Calculated properties

With r²SCAN+rVV10, we obtain for Y2Ti3O9 (space group Pnma) a volume per atom of 11.6 Å^3/atom.
Calculations on Hf3SiO8(100) (space group P-43m) with r²SCAN+rVV10 yield a surface energy per unit area of 1.91 J m-2.
Calculations on Fe5Sn (space group Cmmm) with r²SCAN+rVV10, for the best-conducting or the mean polarisation (remark: above a zero of ε1 at 5.70 eV that is too damped to count) yield an energy of the first plasmon for the polarisation of highest conductivity or averaged over polarisations of 16.12 eV.
Calculations on Ag2HgSiSe2S2 (space group C2) with phonons at Γ and the response to a field (r²SCAN) yield an AMSET input static dielectric constant ε0 of 14.0 and an effective polar optical phonon energy of 14 meV.
Calculations on LiSiBO4 (space group I-4) with hybrid DFT (HSE06) yield a HSE06 frequency of the strongest IR mode of 977 cm-1, an integrated molar absorption coefficient of the strongest IR line at the HSE06 level of 2636 km/mol per formula unit, a total IR intensity per unit volume (HSE06) of 87.82 km/mol per Å³, a HSE06 intensity of the strongest IR band as a share of the total IR intensity of 46 % and a highest zone-centre vibrational wavenumber from HSE06, excluding the LO shift of 1014 cm-1.
With DFT (r2SCAN), we obtain for Li5Ag (space group C2/m) an incompressibility of 21 GPa.
Calculations on NdScO3 (space group Pnma) with hybrid DFT (HSE06) yield a 300 K lattice thermal conductivity (LTC) along a from the Peierls–Boltzmann equation using HSE06 of 4.75 W/(m K), a κL along b at 300 K (BTE, HSE06) of 4.76 W/(m K), a lattice thermal cond. κ_latt ∥ c (T = 300 K, HSE06, Boltzmann eq.) of 5.52 W/(m K), a MFP below which phonons contribute 50% of κ_lat at 300 K (HSE06, BTE) of 75.8 nm, an isotropic average of κl at 300 K in the absence of isotopic disorder (HSE06 Boltzmann transport calculation) of 5.05 W/(m K) and a four-phonon scattering rate normalized to the total rate for heat-carrying phonons at 300 K (BTE at the HSE06 level) of 8.9 %.
With DFT (r2SCAN), we obtain for Y5Ag2Bi (space group I4/mcm) a calculated electronic band gap of 0.00 eV.
Calculations on Zn3Te2Se (space group Cc) with DFT (r2SCAN) yield a shear modulus of elasticity of 27 GPa and a modulus of elasticity of 69 GPa.
With DFT (r2SCAN), we obtain for La4CoNi(100) (space group P21/m) (spin-unpolarized) a surface energy per unit area of 0.79 J m-2.
With AMSET without the carriers' screening of phonons (r²SCAN's bands fitted to HSE06's, with spin-orbit coupling), we obtain for MgSnP2 (space group I-42d) an electron mobility at 900 K (AMSET) of 40 cm²/Vs, an n-type PF_max at 900 K calculated with AMSET of 41.9 μW/(cm K²), an n-type Seebeck coefficient S (10¹⁹ cm⁻³, 900 K, AMSET) of -452 uV/K, a peak dimensionless figure of merit for electron carriers at 900 K with an assumed phonon thermal conductivity κph of 1.56, an AMSET electron mobility along the second-best axis at 900 K of 40 cm²/Vs and a polar optical phonon scattering rate of electrons in the pure crystal at 900 K of 86.9 per ps.
Calculations on Ca2ZnSi (space group Amm2) with DFT (r2SCAN) yield a calculated electronic band gap of 0.00 eV.
With r²SCAN+rVV10, we obtain for Bi3Te2S2 (space group C2/m) a plasma energy along the a direction of 2.64 eV, a plasma frequency along the b axis of 3.45 eV, a plasma frequency along the c axis of 2.36 eV and a free-carrier plasma frequency along the direction where it is highest of 3.45 eV.
With perturbation theory (r²SCAN), we obtain for MgCd2ZnSe4 (space group I-4) an ε∞ used in AMSET of 5.8.
Calculations on low-temperature monoclinic bismuth phosphate with r²SCAN+rVV10 yield a magnetization M of 0.00 Bohr magnetons per atom.
Calculations on MnSn(PO4)2 (space group P21/m) with r²SCAN+U yield an incompressibility of 44 GPa.
Calculations on SrZrO3 (space group Pnma) with G0W0 from r²SCAN (with r²SCAN's spin-orbit coupling added) yield a calculated smallest direct gap from G0W0 with spin-orbit coupling of 5.93 eV and a calculated minimum direct gap minus fundamental gap from G0W0 with spin-orbit coupling of 0.03 eV.
Calculations on Li2CeP2 (space group P-3m1) with r²SCAN+rVV10 yield a shear modulus of elasticity of 38 GPa and a modulus of elasticity of 93 GPa.
Calculations on AgCuInGaTe4 (space group I-4) with HSE06, with r²SCAN's spin-orbit correction yield a calculated photodiode band gap of 0.88 eV.
Calculations on Na5CuI4 (space group I4/mmm) with hybrid DFT (HSE06) yield a calculated smallest direct band-gap energy Eg,dir of 2.36 eV.
With r²SCAN+rVV10, we obtain for LaAgCdAs2 (space group P3m1) a calculated electronic band gap of 0.87 eV.
With DFT (r2SCAN), we obtain for NaGeIO6(0001) (space group P312) an ionization energy of 6.57 eV.
Calculations on silver orthoborate (space group R-3c) with a fit to the RPA's screening (on r²SCAN's bands) yield a range-separation parameter of 1.40 Å⁻¹.
Calculations on Al2AsP (space group P-4m2) with hybrid DFT (HSE06) yield a calculated electronic band gap of 1.90 eV.
Calculations on La2W2O9 (space group P21/c) with r²SCAN+U yield an incompressibility of 119 GPa.
Calculations on chalcopyrite copper gallium sulfide (space group I-42d) with r²SCAN+rVV10 yield a magnetization M of 0.00 Bohr magnetons per atom.
With DFT (r2SCAN), we obtain for CdSiAsP (space group Cc) a volume per atom of 22.5 Å^3/atom.
Calculations on La3ZnGa2 (space group P-3m1) with DFT (r2SCAN) yield a volume per atom of 26.8 Å^3/atom.
With DFT (r2SCAN), we obtain for potassium tungstate(20-1) (space group C2/m) a surface energy per unit area of 0.25 J m-2.
Calculations on Sc10Ge3As3 (space group P-62m) with DFT (r2SCAN) yield a magnetization M of 0.00 Bohr magnetons per atom.
Calculations on CsTmHgS3 (space group Cmcm) with r²SCAN+rVV10 yield a ρ_calc of 6.03 g/cm3 and an energy relative to competing phases of 21 meV per atom.
Calculations on Ba3Lu4O9 (space group R3) with r²SCAN, from the elastic constants yield a vL (polycrystal) of 4.94 km/s, a polycrystalline transverse sound velocity of 2.68 km/s and a Debye characteristic temperature from elastic data of 350 K.